{"formula": "CsSrBiBr6", "sg": "P312", "xc": "r2SCAN+rVV10 shifted to the HSE06 gap", "threshold energy for direct absorption of 1 per micrometer [eV]": 4.37, "calculated absorption edge offset above E_g [eV]": 0.02, "threshold energy for direct absorption of 10 per micrometer [eV]": 4.54, "direct absorption coefficient at 589 nm [per μm]": 0.00, "ideal PCE at 0.5 μm absorber thickness (direct transitions only) [%]": 0.0}
{"formula": "CuAs2F8", "sg": "C2/m", "xc": "r2SCAN+rVV10 shifted to the HSE06 gap", "threshold energy for direct absorption of 1 per micrometer [eV]": 4.54, "calculated absorption edge offset above E_g [eV]": 0.21, "threshold energy for direct absorption of 10 per micrometer [eV]": 4.58, "direct absorption coefficient at 589 nm [per μm]": 0.00, "ideal PCE at 0.5 μm absorber thickness (direct transitions only) [%]": 0.0}
{"formula": "Rb3Pr2SmSe6", "sg": "C2/m", "xc": "r2SCAN+rVV10 shifted to the HSE06 gap", "remark": "4f levels left out", "threshold energy for direct absorption of 1 per micrometer [eV]": 3.21, "calculated absorption edge offset above E_g [eV]": 0.56, "threshold energy for direct absorption of 10 per micrometer [eV]": 3.32, "direct absorption coefficient at 589 nm [per μm]": 0.00, "ideal PCE at 0.5 μm absorber thickness (direct transitions only) [%]": 2.3}
{"formula": "Zn6VO4(PO4)3", "sg": "P1", "xc": "r2SCAN shifted to the HSE06 gap", "threshold energy for direct absorption of 1 per micrometer [eV]": 5.22, "calculated absorption edge offset above E_g [eV]": 0.03, "threshold energy for direct absorption of 10 per micrometer [eV]": 5.44, "direct absorption coefficient at 589 nm [per μm]": 0.00, "ideal PCE at 0.5 μm absorber thickness (direct transitions only) [%]": 0.0}
{"formula": "RbK2InCl4", "sg": "P2/m", "xc": "r2SCAN+rVV10 shifted to the HSE06 gap", "threshold energy for direct absorption of 1 per micrometer [eV]": 4.40, "calculated absorption edge offset above E_g [eV]": 0.13, "threshold energy for direct absorption of 10 per micrometer [eV]": 4.57, "direct absorption coefficient at 589 nm [per μm]": 0.00, "ideal PCE at 0.5 μm absorber thickness (direct transitions only) [%]": 0.0}
{"formula": "CsLuSe2", "sg": "P63/mmc", "xc": "r2SCAN+rVV10 shifted to the HSE06 gap", "threshold energy for direct absorption of 1 per micrometer [eV]": 3.49, "calculated absorption edge offset above E_g [eV]": 0.85, "threshold energy for direct absorption of 10 per micrometer [eV]": 3.60, "direct absorption coefficient at 589 nm [per μm]": 0.00, "ideal PCE at 0.5 μm absorber thickness (direct transitions only) [%]": 1.0}
{"formula": "Sc2Te5O13", "sg": "P-1", "xc": "r2SCAN+rVV10 shifted to the HSE06 gap", "threshold energy for direct absorption of 1 per micrometer [eV]": 4.26, "calculated absorption edge offset above E_g [eV]": 0.17, "threshold energy for direct absorption of 10 per micrometer [eV]": 4.61, "direct absorption coefficient at 589 nm [per μm]": 0.00, "ideal PCE at 0.5 μm absorber thickness (direct transitions only) [%]": 0.0}
{"formula": "rutile-type CaBr2", "sg": "P42/mnm", "xc": "r2SCAN+rVV10 shifted to the HSE06 gap", "threshold energy for direct absorption of 1 per micrometer [eV]": 6.36, "calculated absorption edge offset above E_g [eV]": 0.55, "threshold energy for direct absorption of 10 per micrometer [eV]": 6.74, "direct absorption coefficient at 589 nm [per μm]": 0.00, "ideal PCE at 0.5 μm absorber thickness (direct transitions only) [%]": 0.0}
{"formula": "hohmannite (Fe2O(SO4)2·8H2O)", "sg": "P-1", "xc": "r2SCAN+U+rVV10 shifted to the HSE06 gap", "threshold energy for direct absorption of 1 per micrometer [eV]": 4.12, "calculated absorption edge offset above E_g [eV]": 0.05, "threshold energy for direct absorption of 10 per micrometer [eV]": 4.17, "direct absorption coefficient at 589 nm [per μm]": 0.00, "ideal PCE at 0.5 μm absorber thickness (direct transitions only) [%]": 0.0}
{"formula": "Aurivillius-phase La2Bi2Ti3O12", "xc": "r2SCAN shifted to the HSE06 gap", "threshold energy for direct absorption of 1 per micrometer [eV]": 4.16, "calculated absorption edge offset above E_g [eV]": 0.55, "threshold energy for direct absorption of 10 per micrometer [eV]": 4.75, "direct absorption coefficient at 589 nm [per μm]": 0.00, "ideal PCE at 0.5 μm absorber thickness (direct transitions only) [%]": 0.0}
{"formula": "K3AsO3Se", "sg": "P21/m", "xc": "r2SCAN shifted to the HSE06 gap", "threshold energy for direct absorption of 1 per micrometer [eV]": 4.23, "calculated absorption edge offset above E_g [eV]": 0.21, "threshold energy for direct absorption of 10 per micrometer [eV]": 5.02, "direct absorption coefficient at 589 nm [per μm]": 0.00, "ideal PCE at 0.5 μm absorber thickness (direct transitions only) [%]": 0.0}
{"formula": "KPbCeBr6", "sg": "P-31c", "xc": "r2SCAN+U shifted to the HSE06 gap", "threshold energy for direct absorption of 1 per micrometer [eV]": 5.91, "calculated absorption edge offset above E_g [eV]": 1.07, "threshold energy for direct absorption of 10 per micrometer [eV]": 7.32, "direct absorption coefficient at 589 nm [per μm]": 0.00, "ideal PCE at 0.5 μm absorber thickness (direct transitions only) [%]": 0.0}
{"formula": "Sr2La2MgTi3O12", "sg": "P21/c", "xc": "r2SCAN shifted to the HSE06 gap", "threshold energy for direct absorption of 1 per micrometer [eV]": 3.83, "calculated absorption edge offset above E_g [eV]": 0.54, "threshold energy for direct absorption of 10 per micrometer [eV]": 4.35, "direct absorption coefficient at 589 nm [per μm]": 0.00, "ideal PCE at 0.5 μm absorber thickness (direct transitions only) [%]": 0.3}
{"formula": "Tl2Ti(BO3)2", "sg": "R-3m", "xc": "r2SCAN+rVV10 shifted to the HSE06 gap", "threshold energy for direct absorption of 1 per micrometer [eV]": 4.37, "calculated absorption edge offset above E_g [eV]": 0.61, "threshold energy for direct absorption of 10 per micrometer [eV]": 4.46, "direct absorption coefficient at 589 nm [per μm]": 0.00, "ideal PCE at 0.5 μm absorber thickness (direct transitions only) [%]": 0.0}
{"formula": "C6H7N2NaO6", "sg": "P-1", "xc": "r2SCAN+rVV10 shifted to the HSE06 gap", "threshold energy for direct absorption of 1 per micrometer [eV]": 4.35, "calculated absorption edge offset above E_g [eV]": 0.00, "threshold energy for direct absorption of 10 per micrometer [eV]": 5.12, "direct absorption coefficient at 589 nm [per μm]": 0.00, "ideal PCE at 0.5 μm absorber thickness (direct transitions only) [%]": 0.0}
{"formula": "RbBe2NpCl8", "sg": "R-3", "xc": "r2SCAN+rVV10 shifted to the HSE06 gap", "threshold energy for direct absorption of 1 per micrometer [eV]": 5.14, "calculated absorption edge offset above E_g [eV]": 1.26, "threshold energy for direct absorption of 10 per micrometer [eV]": 5.27, "direct absorption coefficient at 589 nm [per μm]": 0.00, "ideal PCE at 0.5 μm absorber thickness (direct transitions only) [%]": 0.0}
{"formula": "C20H44Li2N4", "sg": "P-1", "xc": "r2SCAN+rVV10 shifted to the HSE06 gap", "threshold energy for direct absorption of 1 per micrometer [eV]": 4.43, "calculated absorption edge offset above E_g [eV]": 0.09, "threshold energy for direct absorption of 10 per micrometer [eV]": 6.93, "direct absorption coefficient at 589 nm [per μm]": 0.00, "ideal PCE at 0.5 μm absorber thickness (direct transitions only) [%]": 0.0}
{"formula": "beta-Li2TiO3", "sg": "C2/c", "xc": "r2SCAN shifted to the HSE06 gap", "threshold energy for direct absorption of 1 per micrometer [eV]": 5.09, "calculated absorption edge offset above E_g [eV]": 0.33, "threshold energy for direct absorption of 10 per micrometer [eV]": 5.20, "direct absorption coefficient at 589 nm [per μm]": 0.00, "ideal PCE at 0.5 μm absorber thickness (direct transitions only) [%]": 0.0}
{"formula": "Ni3MoO4(TeO3)2", "sg": "P212121", "xc": "r2SCAN+U shifted to the HSE06 gap", "threshold energy for direct absorption of 1 per micrometer [eV]": 4.03, "calculated absorption edge offset above E_g [eV]": 0.04, "threshold energy for direct absorption of 10 per micrometer [eV]": 4.33, "direct absorption coefficient at 589 nm [per μm]": 0.00, "ideal PCE at 0.5 μm absorber thickness (direct transitions only) [%]": 0.0}
{"formula": "LiMnGe2O6", "sg": "C2/c", "xc": "r2SCAN+U shifted to the HSE06 gap", "threshold energy for direct absorption of 1 per micrometer [eV]": 3.61, "calculated absorption edge offset above E_g [eV]": 0.30, "threshold energy for direct absorption of 10 per micrometer [eV]": 4.70, "direct absorption coefficient at 589 nm [per μm]": 0.00, "ideal PCE at 0.5 μm absorber thickness (direct transitions only) [%]": 0.8}
{"formula": "Sr2TeF2", "sg": "I4/mmm", "xc": "r2SCAN shifted to the HSE06 gap", "threshold energy for direct absorption of 1 per micrometer [eV]": 3.49, "calculated absorption edge offset above E_g [eV]": 0.37, "threshold energy for direct absorption of 10 per micrometer [eV]": 3.98, "direct absorption coefficient at 589 nm [per μm]": 0.00, "ideal PCE at 0.5 μm absorber thickness (direct transitions only) [%]": 1.1}
{"formula": "Ca3Sn2S7", "sg": "Ima2", "xc": "r2SCAN+rVV10 shifted to the HSE06 gap", "threshold energy for direct absorption of 1 per micrometer [eV]": 3.22, "calculated absorption edge offset above E_g [eV]": 0.09, "threshold energy for direct absorption of 10 per micrometer [eV]": 3.34, "direct absorption coefficient at 589 nm [per μm]": 0.00, "ideal PCE at 0.5 μm absorber thickness (direct transitions only) [%]": 2.8}
{"formula": "C4H10I3NOPb", "sg": "P212121", "xc": "r2SCAN+rVV10 shifted to the HSE06 gap", "threshold energy for direct absorption of 1 per micrometer [eV]": 4.11, "calculated absorption edge offset above E_g [eV]": 0.28, "threshold energy for direct absorption of 10 per micrometer [eV]": 4.15, "direct absorption coefficient at 589 nm [per μm]": 0.00, "ideal PCE at 0.5 μm absorber thickness (direct transitions only) [%]": 0.0}
{"formula": "NaDySiO4", "sg": "Pnma", "xc": "r2SCAN shifted to the HSE06 gap", "remark": "4f levels left out", "threshold energy for direct absorption of 1 per micrometer [eV]": 6.64, "calculated absorption edge offset above E_g [eV]": 0.62, "threshold energy for direct absorption of 10 per micrometer [eV]": 7.44, "direct absorption coefficient at 589 nm [per μm]": 0.00, "ideal PCE at 0.5 μm absorber thickness (direct transitions only) [%]": 0.0}
{"formula": "Li2IBr", "sg": "P3m1", "xc": "r2SCAN shifted to the HSE06 gap+SOC", "threshold energy for direct absorption of 1 per micrometer [eV]": 5.16, "calculated absorption edge offset above E_g [eV]": 0.32, "threshold energy for direct absorption of 10 per micrometer [eV]": 6.40, "direct absorption coefficient at 589 nm [per μm]": 0.00, "ideal PCE at 0.5 μm absorber thickness (direct transitions only) [%]": 0.0}
{"formula": "Sr2CdUO6", "sg": "P21/c", "xc": "r2SCAN shifted to the HSE06 gap", "threshold energy for direct absorption of 1 per micrometer [eV]": 4.65, "calculated absorption edge offset above E_g [eV]": 0.89, "threshold energy for direct absorption of 10 per micrometer [eV]": 4.92, "direct absorption coefficient at 589 nm [per μm]": 0.00, "ideal PCE at 0.5 μm absorber thickness (direct transitions only) [%]": 0.0}
{"formula": "PbMn3Br8", "sg": "R-3m", "xc": "r2SCAN+U+rVV10 shifted to the HSE06 gap", "threshold energy for direct absorption of 1 per micrometer [eV]": 4.46, "calculated absorption edge offset above E_g [eV]": 0.41, "threshold energy for direct absorption of 10 per micrometer [eV]": 4.85, "direct absorption coefficient at 589 nm [per μm]": 0.00, "ideal PCE at 0.5 μm absorber thickness (direct transitions only) [%]": 0.0}
{"formula": "K2AgLaBr6", "sg": "P21/c", "xc": "r2SCAN+rVV10 shifted to the HSE06 gap", "threshold energy for direct absorption of 1 per micrometer [eV]": 4.75, "calculated absorption edge offset above E_g [eV]": 0.26, "threshold energy for direct absorption of 10 per micrometer [eV]": 4.92, "direct absorption coefficient at 589 nm [per μm]": 0.00, "ideal PCE at 0.5 μm absorber thickness (direct transitions only) [%]": 0.0}
{"formula": "CsBe2GaF8", "sg": "R-3m", "xc": "r2SCAN shifted to the HSE06 gap", "threshold energy for direct absorption of 1 per micrometer [eV]": 8.56, "calculated absorption edge offset above E_g [eV]": 0.18, "threshold energy for direct absorption of 10 per micrometer [eV]": 9.82, "direct absorption coefficient at 589 nm [per μm]": 0.00, "ideal PCE at 0.5 μm absorber thickness (direct transitions only) [%]": 0.0}
{"formula": "Tl2AgCaCl5", "sg": "Cmc21", "xc": "r2SCAN+rVV10 shifted to the HSE06 gap", "threshold energy for direct absorption of 1 per micrometer [eV]": 4.32, "calculated absorption edge offset above E_g [eV]": 0.34, "threshold energy for direct absorption of 10 per micrometer [eV]": 4.80, "direct absorption coefficient at 589 nm [per μm]": 0.00, "ideal PCE at 0.5 μm absorber thickness (direct transitions only) [%]": 0.0}
{"formula": "SnGe(PO4)2", "sg": "C2/m", "xc": "r2SCAN shifted to the HSE06 gap", "threshold energy for direct absorption of 1 per micrometer [eV]": 5.54, "calculated absorption edge offset above E_g [eV]": 0.25, "threshold energy for direct absorption of 10 per micrometer [eV]": 5.62, "direct absorption coefficient at 589 nm [per μm]": 0.00, "ideal PCE at 0.5 μm absorber thickness (direct transitions only) [%]": 0.0}
{"formula": "AgPbFeF6", "sg": "P42nm", "xc": "r2SCAN+U shifted to the HSE06 gap", "threshold energy for direct absorption of 1 per micrometer [eV]": 3.69, "calculated absorption edge offset above E_g [eV]": 0.00, "threshold energy for direct absorption of 10 per micrometer [eV]": 3.77, "direct absorption coefficient at 589 nm [per μm]": 0.00, "ideal PCE at 0.5 μm absorber thickness (direct transitions only) [%]": 0.6}